With r2SCAN meta-GGA, we obtain for Tl3B3Se10 [P-1] an average volume of thallium atoms by Bader partitioning of 33.7 Å^3, an average volume of boron atoms by Bader partitioning of 6.4 Å^3 and an average volume of selenium atoms by Bader partitioning of 29.8 Å^3.
Calculations on orthorhombic Sc₃Al₂B₂ [Cmmm] with r2SCAN meta-GGA yield an average volume of scandium atoms by Bader partitioning of 11.2 Å^3, an average volume of aluminum atoms by Bader partitioning of 22.3 Å^3 and an average volume of boron atoms by Bader partitioning of 13.7 Å^3.